Calculated properties

Calculations on MoRu6Al5(0 0 1) (space group #71) (19.0 Å thick) with r2SCAN yield an average nearest-neighbor distance of 2.573 Å, a slab thickness between the outermost nuclei of 16.98 Å and a shortest nearest-neighbor distance of 2.519 Å.
Calculations on a sheet of ScBiTe3 (space group #160) (number of layers: 1) with HSE06+D3 yield an average nearest-neighbor distance of 2.956 Å, a height difference Δz between the highest and lowest atoms of 7.152 Å and a unit-cell edge length a of 4.254 Å.
Calculations on LaIrRhAs2(1 0 0) (space group #129) (6.5 Å thick) with r2SCAN yield an average nearest-neighbor distance of 2.559 Å, a slab thickness between the outermost nuclei of 4.761 Å and a shortest nearest-neighbor distance of 2.364 Å.
Calculations on a sheet of HfTaSe2Te2 (space group #10) (3-layer slab) with r²SCAN+D3(BJ) yield an average nearest-neighbor distance of 2.681 Å, a height difference Δz between the highest and lowest atoms of 16.88 Å and a mean interlayer spacing ⟨d⟩ of 6.599 Å.